optB88-vdW//rev-vdW-DF2 predicts that atomic O on C6H6-precovered Mo(110) (1.7 C6H6/nm²) (slab area 1.75 × 10⁻¹⁴ cm² per cell) (remark: the same calculation in rev-vdW-DF2 missed its lab check on clean surfaces; the clean surface's cell may differ in width) has a coverage-induced change in adsorption energy from the clean surface (positive if weaker) of -0.04 eV. r²SCAN+rVV10//rev-vdW-DF2 gives RuCl2(CO) on N-precovered Ru(0001) (5.9 N/nm²) (slab area 1.02 × 10⁻¹⁴ cm² per cell) (remark: the same calculation in rev-vdW-DF2 missed its lab check on clean surfaces; the layer rearranges into a higher form than its reference, and a lower one may exist; an adsorbed state may be short-lived) a coverage-induced change in adsorption energy from the clean surface (positive if weaker) of 1.12 eV. r²SCAN+rVV10//rev-vdW-DF2 predicts that Rh(C2H4)2Cp adsorbed on Rh(111) precovered with 5.7 NH per nm² (slab area 1.57 × 10⁻¹⁴ cm² per cell) (remark: the same calculation in rev-vdW-DF2 missed its lab check on clean surfaces; the slab's lower magnetic state isn't used; it binds differently on the clean surface) has a coverage-induced change in adsorption energy from the clean surface (positive if weaker) of 0.72 eV.